Task: estimate the HSE06 result for a (110)-oriented film of yttrium scandium indium nitride YScInN3 (roughly 10 angstroms thick).
Answer: calculated Eg^dir 1.611 eV

Measurements on bulk ZnS (4H, P63mc) find a band gap of 3.85 eV.
Task: estimate the HSEsol result for a (10-10)-oriented surface of 4H-ZnS (slab thickness = 16.7 Å).
Answer: calculated Eg^dir 2.849 eV